Computed values

RPBE predicts that Ca-doped Cu(111)/bcc Ta(110) coincidence interface (area per solute 0.78 nm², surface cell ratio 14:10, relative rotation 10.2°, residual Ta strain 3.1% / -2.7%) (remark: not checked against measurements; an idealized interface, with no sites tried inside the Ta) has a segregation energy from a substitutional site in bulk Cu (negative if bound) (most stable site) of -0.59 eV.